Simulation summary

Within r²SCAN, the (110) surface plane of InLu2Si2 in P4/mbm is found to have a workfunction of 3.64 eV.

The (210) surface plane of W2Al2Cu3O12 in Pn-3 was studied in r²SCAN+U (remark: may be polar), where its surface formation energy equals 1.58 J/m2.

InZn4Na3F12 in R3 was studied in r²SCAN+rVV10, where its calculated minimum direct band gap equals 4.14 eV.

Within r²SCAN, Ta2Sc4C5 in Cm is found to have a bulk elastic modulus of 166 GPa.